## 2H-aluminium nitride, Sb_N defect, charge -1, spin 1/2, about Cs symmetry, nucleus: N with 4 Al at 1.86 to 1.92 Å, 1.92 Å from the atom with the most spin, mean of 2 alike
HSE06 results
¹⁴N principal hyperfine coupling constant (smallest in magnitude): 34.6 MHz
¹⁴N HFC principal value Aii (second largest in magnitude): 34.8 MHz
largest-magnitude principal value of the ¹⁴N hyperfine tensor: 41.3 MHz
core polarisation term of the ¹⁴N isotropic HFCC: -1.41 MHz

## β-Si3N4 (P63/m), C on N's site next to Si on N's site, charge +1, spin 1/2, on the N site with 3 Si at a mean 1.73 Å and the N site with 3 Si at a mean 1.73 Å, about C1 symmetry, nucleus: N with 3 Si at 1.70 to 1.76 Å, 2.81 Å from the atom with the most spin
HSE06 results
remark: this charge is never the stable one
¹⁴N principal hyperfine coupling constant (smallest in magnitude): 7.31 MHz
¹⁴N HFC principal value Aii (second largest in magnitude): 7.49 MHz
largest-magnitude principal value of the ¹⁴N hyperfine tensor: 24.7 MHz
core polarisation term of the ¹⁴N isotropic HFCC: -5.52 MHz

## rutile SnO2 (P42/mnm), N on O's site next to N on O's site, charge +1, spin 1/2, about C1 symmetry, nucleus: N with 1 N at 1.42 Å and 3 Sn at 2.14 to 2.23 Å, part of the defect, 1.42 Å from the atom with the most spin
HSE06 results
remark: this charge is never the stable one
¹⁴N principal hyperfine coupling constant (smallest in magnitude): -7.93 MHz
¹⁴N HFC principal value Aii (second largest in magnitude): -8.67 MHz
largest-magnitude principal value of the ¹⁴N hyperfine tensor: 20.7 MHz
core polarisation term of the ¹⁴N isotropic HFCC: -8.58 MHz

## wurtzite gallium(III) nitride (No. 186), In_Ga-Mn_Ga, charge -1, spin 5/2, about Cs symmetry, nucleus: N with 2 Ga at 1.88 to 1.89 Å, 1 Mn at 2.06 Å and 1 In at 2.08 Å, 2.06 Å from the atom with the most spin
HSE06 results
¹⁴N principal hyperfine coupling constant (smallest in magnitude): 1.12 MHz
¹⁴N HFC principal value Aii (second largest in magnitude): 1.26 MHz
largest-magnitude principal value of the ¹⁴N hyperfine tensor: 2.16 MHz
core polarisation term of the ¹⁴N isotropic HFCC: -0.34 MHz